Simulation summary

Calculations on elpasolite YNaCs$_{2}$Cl$_{6}$ with r2SCAN+rVV10 yield a mean Bader charge on cesium atoms of 0.88 e, a mean Bader charge on sodium atoms of 0.88 e, a mean Bader charge on yttrium atoms of 2.17 e and a mean Bader charge on chlorine atoms of -0.80 e.